Computed values

Crystal  Space group  System  Method  Remark  Result
BaCuTe2O7  Ama2  (010) surface, ending in half a plane of O over O, from the bulk band edges  hybrid DFT (HSE06)  -  ionization energy 8.73 eV
Ca2Bi2Se5  P-3m1  N on the Se site (N_Se), 2d (1/3, 2/3, z) with z = 0.41  r2SCAN+rVV10 with HSE06 band edges  further charges may be stable  unpaired electrons (charge 0) 1; unpaired electrons (charge -1) 0.00
sapphire (alumina)  -  defect pair of C on the Al site and Zn on the Al site (C_Al–Zn_Al)  DFT (r2SCAN)  C_Al–Zn_Al(-3) has rearranged away from the named sites; the host may rearrange around C_Al–Zn_Al(-3)  transition level above valence band (-2/-3) 5.11 eV
Ba2Bi2O2S3  C2/m  (010) surface, ending in Ba2Bi2O2S3 over Ba2Bi2O2S3, from the bulk band edges  r2SCAN+rVV10  -  ionization energy 4.42 eV
Sr6Cr2RuO12  C2/m  -  DFT (r2SCAN)  -  nearest neighbours (Cr–O) 1.89 Å; nearest neighbours (Ru–O) 1.93 Å; nearest neighbours (Sr–O) 2.46 Å
Al3CoC3  R-3m  random alloy  DFT (r2SCAN)  -  mean sizes of spin moments in atomic spheres (Co) 1.39 μB
NaMn(CN)3(01-12) surface  R-3  outermost layer N, subsurface NaC  DFT (r2SCAN)  -  surface energy 0.42 J/m2
ZrTaC2(0001) surface  R-3m  outermost layer half a layer of Zr, subsurface C  DFT (r2SCAN)  -  outer atoms move out from slab middle (Zr) -0.25 Å
4H-silicon carbide  -  interstitial Ru atom (Ru_i)  r2SCAN with HSE06 band edges  -  transition level above valence band (-1/-2) 2.60 eV; transition level below conduction band (-1/-2) 0.55 eV
Ba2TiS4  Pnma  Nb on the Ti site (Nb_Ti), under the most favorable growth conditions for the defect  r2SCAN+rVV10 with HSE06 band edges  further charges may be stable  formation energy with Fermi level in mid gap 0.23 eV
cubic gallium phosphide  -  defect pair of O on the P site and Zn on the Ga site (O_P–Zn_Ga)  DFT (r2SCAN)  -  binding energy (positive if they attract) (O_P(+1) + Zn_Ga(-1) → O_P–Zn_Ga(0)) 0.86 eV; binding energy (positive if they attract) (O_P(-1) + Zn_Ga(-1) → O_P–Zn_Ga(-2)) -0.18 eV
polar orthorhombic hafnium oxide  Pca21  defect pair of Sr on the Hf site and Sr on the Hf site (Sr_Hf–Sr_Hf)  hybrid DFT (HSE06)  -  transition level above valence band (0/-1) 0.92 eV; transition level below conduction band (0/-1) 5.17 eV; transition level above valence band (-1/-2) 1.14 eV; transition level below conduction band (-1/-2) 4.94 eV; transition level above valence band (-2/-4) 1.77 eV; transition level below conduction band (-2/-4) 4.32 eV
NiNb4S8(0001) surface  P63/mmc  outermost layer half a layer of Ni, subsurface 4 S  DFT (r2SCAN)  -  moment within spheres of topmost atoms (Ni) 0.88 μB
BaYCuSe3  Cmcm  Co on the Cu site (Co_Cu)  r2SCAN+rVV10 with HSE06 band edges  further charges may be stable  transition level above valence band (+1/0) 0.90 eV; transition level below conduction band (+1/0) 0.87 eV
MgGeTeO6  P-31c  Ge on Mg's site  r2SCAN with HSE06 band edges  further charges may be stable  zero phonon line (hole capture at charge 0) 2.98 eV; relaxation energy (hole capture at charge 0) 0.92 eV; mean phonon energy (hole capture at charge 0) 69 meV; lower bound on the Huang Rhys factor (hole capture at charge 0) 13.3; classical barrier to nonradiative capture (hole capture at charge 0) 1.17 eV; emission peak if radiative (hole capture at charge 0) 2.07 eV
cadmium cyanamide (CdCN2)  R-3m  (11-20) surface, outermost layer CdCN2, subsurface CdCN2, from the bulk band edges  DFT (r2SCAN)  -  electron affinity 2.30 eV
columbite-type magnesium metavanadate  -  neutral Mg vacancy defect (Va_Mg), under magnesium-rich conditions  DFT (r2SCAN)  -  defect formation energy 9.36 eV
Li2CuW2O8(2-10) surface  P-1  outermost layer O (out of CuO4), subsurface LiO2, W, CuO3 (out of CuO4) and W, from the bulk band edges  hybrid DFT (HSE06)  -  electron affinity 5.26 eV
ordered Mg0.5Cd0.5Te  Pmc21  Mg vacancy hopping, ion charge: 2, path: the easiest that leads in all three directions  r2SCAN+rVV10 on a learned potential's paths  -  migration barrier in all three directions by its own sites alone 1.98 eV
Zn4P6N12Te(110) surface  I-43m  outermost layer half a layer of P, subsurface 2 N, from the bulk band edges  DFT (r2SCAN)  -  ionization energy 7.16 eV
D019 MoIr3(10-11) surface  -  outermost layer MoIr, subsurface 2 Ir  DFT (r2SCAN)  -  tensile surface stress averaged over directions 3.9 N/m
MnTeSe4  P2/m  -  r2SCAN+rVV10  -  exfoliation energy 20.8 meV/Å²; exfoliation energy 85 meV/atom; layer work function 5.28 eV; layer net moment 3 μB per formula unit; layer thickness between outermost nuclei 3.15 Å
cubic zirconium oxysulfide  -  F on the S site (F_S)  DD-RSH-CAM  -  transition level above valence band (+1/0) 3.79 eV; transition level below conduction band (+1/0) 0.05 eV
SrHf0.625Zr0.375O3  I4/mcm  random alloy  DFT (r2SCAN)  The cell didn't keep the structure that is given, since the atoms of one kind of site moved 0.35 Å together, so its values are those of a distorted form  volume 13.8 Å³/atom